DFT results

Task: estimate the r²SCAN result for TlSr2NbO6 (space group P2_1/c, no. 14).
Answer: nearest neighbours (Nb–O) 1.99 Å, nearest neighbours (Tl–O) 2.24 Å and nearest neighbours (Sr–O) 2.49 Å

Task: estimate the r²SCAN result for Sr4CrN4 (space group Pnma, no. 62).
Answer: nearest neighbours (Cr–N) 1.69 Å and nearest neighbours (Sr–N) 2.41 Å